formula	symmetry	method	remark	formation energy per atom [eV atom⁻¹]
Hf2SiGeO8	Imm2	r2SCAN	-	-3.01
MgB<sub>2</sub>ZrO<sub>6</sub>	#148	PBEsol	doubtful: it includes the strain energy of another functional's geometry	-2.86